DFT results

| formula | system | functional | remark | result |
|---|---|---|---|---|
| reaction Si2* → 2 Si* on Si-terminated CoSi2(111) | - | rev-vdW-DF2 | not checked against measurements | reaction energy relative to isolated adsorbed species, without coadsorbate interactions -0.39 eV |
| amorphous Ta2O5 | reaction Ta-O + H2 → Ta-H + H-O of one molecule with one Ta-O bond, at one 2.02 Å bond picked as typical, with the attacked Ta bonded to 6 O, and the leaving O to 2 Ta at an angle of 167° to the bond | PBE0-D3(BJ) on r2SCAN+rVV10 geometries | the same calculation in r2SCAN+rVV10 missed its lab check on reaction energies; a learned potential made the glass; other bonds change too; the search is unsure in glasses with a metal; reducing the cations instead may be far more favourable; the attacked bond doesn't fully break | product-state energy with the free molecule plus empty glass as the zero of energy (negative = more stable) 1.23 eV |
| reaction NH2* + O* → NH* + OH* on the W(110) surface | - | optB88-vdW//rev-vdW-DF2 | not checked against measurements | reaction energy relative to isolated adsorbed species, without coadsorbate interactions 0.34 eV |
| amorphous SiO2 surface bearing 4.1 OH groups per nm² | reaction O-H* + MoCl5 → O-MoCl4* + HCl at a full inhibitor layer of 2,2,6,6-tetramethyl-3,5-heptanedione (enol) (bound by Hthd + OH* → C11H19O2* + H2O; 1.4 per nm²), less one molecule per cell,, in-plane cell area 1.45 nm² | r2SCAN+rVV10 | not checked against measurements; one patch of a glass that a learned potential made; the slab has a lower form | ΔE, separated reactants → separated products -0.20 eV |